Calculated properties

With HSE06 hybrid DFT, we obtain for Au on Ta's site in Ta3N5 in Cmcm (on the 8f site with 6 N neighbours at a mean 2.09 Å) a distance from the Au atom to its nearest neighbour, N (charge 0) of 2.06 Å, a displacement of the Au atom from the lattice site (charge 0) of 0.11 Å, a distance from the Au atom to its nearest neighbour, N (charge -2) of 1.99 Å, a displacement of the Au atom from the lattice site (charge -2) of 0.61 Å, a distance from the Au atom to its nearest neighbour, N (charge -4) of 1.99 Å and a displacement of the Au atom from the lattice site (charge -4) of 1.21 Å.